{"compound": "melt-quenched amorphous InGaZnO4 (quench rate 3 K/ps)", "system": "O atom (bonded to 2 In and 1 Zn; 3.84 Å from the defect) at an O vacancy holding one H (charge -1; as H on metal; the missing O was bonded to 3 Ga; nearest metals Ga at 1.7 Å, Ga at 2.0 Å, Ga at 2.2 Å, Ga at 3.0 Å and Zn at 3.3 Å)", "method": "HSE06 on r2SCAN geometries", "remark": "such values missed their lab check; a learned potential made the glass; metals trap two of the electrons, and in HSE06 such forms are almost never as stable as charge +1", "quadrupole coupling C_Q of ¹⁷O [MHz]": 6.26}
{"compound": "a-InGaO (In:Ga = 3:1)", "system": "O atom (bonded to 2 In and 2 Ga; 3.20 Å from the defect) at an O vacancy holding two H (charge 0; as two H on metals; the missing O was bonded to 3 In and 1 Ga; nearest metals In at 2.1 Å, Ga at 2.2 Å, In at 2.3 Å, In at 2.4 Å and In at 3.3 Å)", "method": "LAK on r2SCAN geometries", "remark": "such values missed their lab check; a learned potential made the glass", "quadrupole coupling C_Q of ¹⁷O [MHz]": 1.03}
{"compound": "amorphous phase of In-Ga-Zn-O with 1:3:2 cation stoichiometry", "system": "O atom (bonded to 1 Ga and 2 Zn; 3.62 Å from the defect) at interstitial H (charge -1; as a hydroxyl; nearest metals Ga at 2.4 Å, Zn at 2.5 Å, In at 2.6 Å, Zn at 2.8 Å and Zn at 2.8 Å)", "method": "DFT (r2SCAN)", "remark": "such values missed their lab check; a learned potential made the glass; metals trap two of the electrons, and in HSE06 such forms are almost never as stable as charge +1", "quadrupole coupling C_Q of ¹⁷O [MHz]": -3.22, "field-gradient asymmetry η": 0.60}
{"compound": "amorphous phase of In-Ga-Zn-O with 1:4:1 cation stoichiometry", "system": "O atom (bonded to 1 In, 2 Ga and 1 Zn; to 1 In, 1 Ga and 1 Zn without the defect; 3.13 Å from the defect) at an O vacancy (charge 0; the missing O was bonded to 3 Ga; nearest metals Ga at 1.5 Å, Ga at 1.6 Å, Ga at 2.6 Å, Ga at 3.5 Å and Zn at 3.5 Å)", "method": "HSE06 on r2SCAN geometries", "remark": "such values missed their lab check; a learned potential made the glass", "quadrupole coupling C_Q of ¹⁷O [MHz]": 2.57}
{"compound": "a-InGaO (In:Ga = 1:1)", "system": "O atom (neighbours Ga at 1.84 Å (which has 4 O), Ga at 1.86 Å (4 O), In at 2.16 Å (5 O); 3.61 Å from the defect) at an O vacancy (charge +2; the missing O was bonded to 1 In and 2 Ga; nearest metals Ga at 1.8 Å, In at 1.9 Å, Ga at 2.9 Å, Ga at 3.2 Å and In at 3.7 Å)", "method": "HSE06 on r2SCAN geometries", "remark": "such values missed their lab check; a learned potential made the glass; the sign means little, as η is near 1", "quadrupole coupling C_Q of ¹⁷O [MHz]": 5.38, "field-gradient asymmetry η": 0.84}
{"compound": "amorphous phase of In-Ga-Zn-O with 3:1:2 cation stoichiometry", "system": "O atom (bonded to 1 In, 1 Ga and 2 Zn; 3.62 Å from the defect) at an O vacancy (charge +2; the missing O was bonded to 2 In and 1 Zn; nearest metals Zn at 2.2 Å, In at 2.6 Å, In at 2.6 Å, Zn at 2.9 Å and In at 3.1 Å)", "method": "LAK on r2SCAN geometries", "remark": "such values missed their lab check; a learned potential made the glass", "quadrupole coupling C_Q of ¹⁷O [MHz]": 3.21}
{"compound": "Ga2O3 in the amorphous state", "system": "O atom (bonded to 3 Ga; 3.23 Å from the defect) (the higher in coupling of 2 such) at interstitial H (charge -1; as a hydroxyl; nearest metals Ga at 2.4 Å, Ga at 2.6 Å, Ga at 2.6 Å, Ga at 2.7 Å and Ga at 2.8 Å)", "method": "LAK on r2SCAN geometries", "remark": "such values missed their lab check; a learned potential made the glass; metals trap two of the electrons; includes a lasting rearrangement of the glass", "quadrupole coupling C_Q of ¹⁷O [MHz]": 6.29}
{"compound": "amorphous In-Ga oxide (In:Ga = 2:1)", "system": "O atom (bonded to 2 In and 1 Ga; 2.66 Å from the defect) at interstitial H (charge -1; as H on metal; nearest metals In at 1.9 Å, In at 1.9 Å, Ga at 2.6 Å, In at 3.2 Å and Ga at 3.3 Å)", "method": "DFT (r2SCAN)", "remark": "such values missed their lab check; a learned potential made the glass; usually not the lowest form at this charge; includes a lasting rearrangement of the glass", "quadrupole coupling C_Q of ¹⁷O [MHz]": 5.51, "field-gradient asymmetry η": 0.52}